Calculations on CsNa3I4 in Cmmm with r2SCAN+rVV10 yield an electron density of states mass of 0.32 m_e, an effective density of conduction states at 300 K of 4.6e+18 per cm³, a distance to the next conduction band of 0.99 eV, a hole mass of 2.0 m_e, a hole density of states mass of 2.8 m_e and an effective density of valence states at 300 K of 1.1e+20 per cm³.

With r2SCAN+U, we obtain for Ba₃FeRhO₆ in R3̄c an electron mass (in the ab plane) of 30 m_e and an electron mass (along c) of 36 m_e.

With r2SCAN+U, we obtain for FeGeMoO₆ in P4₂nm a field gradient Vzz (Mo) of 8.99 ×10²¹ V/m², a field gradient's asymmetry (Mo) of 0.75, a quadrupole coupling size (Mo) of 4.78 MHz and a highest NQR line (Mo) of 1.32 MHz.

With r2SCAN shifted to the HSE06 gap, we obtain for Ti₂PdPtGe₂ in Pm a refractive index at 589 nm (at 3° from a) of 6.45, a refractive index at 589 nm (along b) of 6.46 and a refractive index at 589 nm (nearly perpendicular to the ab plane) of 6.49.

Calculations on Ta₄GeB₂As in P6̄m2 with r²SCAN yield an electrons per atom (filled shells, Ta 5d) of 4.0, a band centre from the Fermi level (filled shells, Ta 5d) of -3.19 eV, an electrons per atom (filled shells, Ge 4s) of 1.4, a band centre from the Fermi level (filled shells, Ge 4s) of -8.99 eV, an electrons per atom (filled shells, Ge 4p) of 2.8 and a band centre from the Fermi level (filled shells, Ge 4p) of -3.22 eV.

Calculations on Zr₂As₂TeS in Imm2 with r²SCAN yield a nearest neighbours (As–As) of 2.54 Å, a nearest neighbours (Zr–S) of 2.71 Å, a nearest neighbours (Zr–As) of 2.83 Å and a nearest neighbours (Zr–Te) of 2.84 Å.

Calculations on CeAmPo₆ in Amm2 with r2SCAN+rVV10 (remark: One compound that might be among its lowest competing phases, Ce10Po19 (structure by analogy, space group P4_2/n, with 58 atoms in its primitive cell), went uncalculated, so the energy above the hull may be too low) yield an energy above hull of 13 meV/atom.

With r2SCAN+U+rVV10, we obtain for Ag2HgMnCl6 in R3 a volume of 23.0 Å³ per atom.

Calculations on Bi3CoO7 in Ama2 with r2SCAN+U yield a nearest neighbours (Co–O) of 1.91 Å and a nearest neighbours (Bi–O) of 2.06 Å.

With r²SCAN, we obtain for CaRuO3 in Pnma a bulk modulus of 194 GPa.

Calculations on TlCuZrSe₂S in Cmcm with r²SCAN yield a volume of 23.0 Å³ per atom.

With r²SCAN, we obtain for SrCrIrO₆ in P312 a sizes of spin moments (with spin-orbit coupling, Cr) of 1.55 μB and a sizes of spin moments (with spin-orbit coupling, Ir) of 0.84 μB.